Calculated properties

monoclinic K3FeO3 (110) [C2/m, no. 12], terminated by O over K
functional: r2SCAN+U
magnetic moment within the atomic spheres of the uppermost Fe atoms: 3.62 μ_B

MgTiF6 [R-3], (11-20) surface, ending in half a plane of F over half a plane of F and F, from the bulk band edges
functional: r2SCAN
E_vac − E_CBM: 5.35 eV

orthorhombic sodium amidoborane [Pbca, no. 61]
functional: r2SCAN+rVV10
layer thickness z_max − z_min from atomic coordinates: 6.62 angstrom
interlayer distance in the bulk crystal: 7.07 angstrom
shortest interatomic distance between layers: 2.19 angstrom

AgTaF6 [P42/mcm], (001) surface, ending in half a plane of Ag over 2 F
functional: r2SCAN
vertical relaxation of surface silver (negative towards the centre of the slab): -0.99 angstrom

cubic Laves phase LuAl2 (110) [Fd-3m, no. 227], terminated by LuAl over Al and, on the other side, terminated by Al over LuAl
functional: r2SCAN
average surface energy: 1.58 J/m²
average isotropic surface stress (positive = tensile): 0.9 N/m

antiperovskite Mg3BiN, antisite Bi on the N sublattice, at the allowed chemical potentials that minimize its formation energy
functional: r2SCAN with HSE06 band edges
formation energy with the Fermi level at midgap: 4.25 eV

cadmium telluride
functional: r2SCAN+rVV10
formation enthalpy: -0.52 eV atom⁻¹
lab value: formation enthalpy -22.1 kcal/mol, or -0.479 eV/atom (zincblende)

cubic Sc2O3 [Ia-3], Mg on Sc's site next to Zr on Sc's site
functional: PBE0
donor level (+/0) above Ev: 0.85 eV
transition level (0/2-) above Ev: 5.81 eV

monoclinic CuZn3O(PO4)2 (11-1) [C2/m, no. 12], terminated by O over O (out of ZnO), Zn (out of ZnO) and P
functional: r2SCAN
γ_surf: 0.58 J/m²

trigonal AgSbTeO6 (0001) [P-31c, no. 163], terminated by half a plane of Ag over 3 O, from the bulk band edges
functional: HSE06
ionization potential: 6.73 eV

B2 RhBe (100), terminated by Be over Rh and, on the other side, terminated by Rh over Be
functional: r2SCAN
average surface energy: 2.43 J/m²
average isotropic surface stress (positive = tensile): 0.3 N/m

tetragonal CdIn2GeAs4 [I-42m, no. 121]
functional: r2SCAN+rVV10
Ge–As nearest-neighbor distance: 2.44 angstrom
In–As nearest-neighbor distance: 2.63 angstrom
Cd–As nearest-neighbor distance: 2.65 angstrom

monoclinic BaCaCoN2 (100) [C2/m, no. 12], terminated by N over Ba, from the bulk band edges
functional: HSE06
remark: The ionisation energy lies outside the usual range, so it may be wrong
ionization potential: 2.54 eV

monoclinic hafnium dioxide [P2_1/c, no. 14], C at the O position next to Ta at the Hf position
functional: PBE0
remark: the host may rearrange around C_O–Ta_Hf(+5); C_O–Ta_Hf(+5) may not be converged
pair binding energy for (C_O–Ta_Hf)^{5+} formed from C_O^{4+} + Ta_Hf^{+} (positive means attraction): -0.86 eV

rhombohedral Mn3CrO6 (01-12) [R-3, no. 148], terminated by O over O and Mn
functional: r2SCAN+U
energy of occupied surface states above the valence band maximum: 0.12 eV
scalar surface stress ½ Tr f (positive if tensile): -0.5 N/m

hexagonal Y2PTe (10-11) [P6_3/mmc, no. 194], terminated by Te over Y and P
functional: r2SCAN+rVV10
E_vac − EF: 3.58 eV

zinc-blende Ge0.5Si0.5 (111), terminated by Si over Ge and, on the other side, terminated by Ge over Si
functional: r2SCAN
average surface energy: 1.59 J/m²
average isotropic surface stress (positive = tensile): -0.6 N/m

tetragonal CaCu2O4 [I4_1/a, no. 88], N at the O position, atomic chemical potentials pinned by the products of host decomposition
functional: r2SCAN with HSE06 band edges
formation energy with the Fermi level at midgap: 3.96 eV

monoclinic RbVF4·2H2O (100) [C2/c, no. 15], terminated by half a plane of Rb over H, from the bulk band edges
functional: r2SCAN+U
E_vac − E_CBM: 2.64 eV

gallium(III) arsenide, C at the As position next to an As-site vacancy
functional: HSE06
remark: shallow levels aren't counted
maximum stable charge: 2 e
lowest charge at which the defect is stable: -2 e

monoclinic TaSbSe4 [C2/m, no. 12]
functional: r2SCAN+rVV10
monolayer work function: 5.27 eV
layer thickness z_max − z_min from atomic coordinates: 3.11 angstrom
relaxation strain of the exfoliated layer: -0.2 %
interlayer distance in the bulk crystal: 6.06 angstrom
shortest interatomic distance between layers: 3.60 angstrom

SrVO2(SeO3)F [Pbca], Sr vacancy, in the growth that favours it most
functional: r2SCAN with HSE06 band edges
formation energy with the Fermi level at midgap: 2.45 eV

rock-salt lead(II) telluride [Fm-3m, no. 225], antisite Te on the Pb sublattice
functional: r2SCAN+rVV10 with HSE06 band edges
remark: further charges may be stable
E_ZPL (electron capture, initial charge -1): 0.60 eV
dFC (electron capture, initial charge state -1): 0.27 eV
PL peak position for radiative electron capture by the -1 charge state: 0.33 eV
FWHM at 300 K of the luminescence from electron capture by a centre of charge -1: 0.28 eV

orthorhombic Sr2VO4Cl (100) [Pbcm, no. 57], terminated by Cl over Sr, from the bulk band edges
functional: r2SCAN
ionization potential: 7.01 eV